{"compound": "monoclinic O2Zr", "space_group": "P2_1/c", "system": "defect pair of H in an interstitial position and La substituting for Zr, charge -1, spin 1/2, about C1 symmetry, nucleus: Zr with 7 O at 2.09 to 2.27 Å, 3.32 Å from the atom with the most spin", "method": "r2SCAN on HSE06 geometries", "remark": "not checked against measurements; this charge is never the stable one; the sign means little, as η is near 1", "C_Q(⁹¹Zr) [MHz]": -18.7}